Computed values

Within PET-MAD-S 1.6 (machine-learned potential), CaF2 (calcium fluoride) in Fm-3m, cubic (-2% (001) biaxial strain) is found to have a ΔE vs. the undeformed cell of 6.020 meV atom⁻¹ and an average in-plane stress (tensile positive) of -3.708 GPa.
magnesium zinc oxide (MgZn2O3) in I-4m2, tetragonal (-1% (100) biaxial strain) was studied in LDA, where its ΔE vs. the undeformed cell equals 1.652 meV atom⁻¹ and its average in-plane stress (tensile positive) equals -2.259 GPa.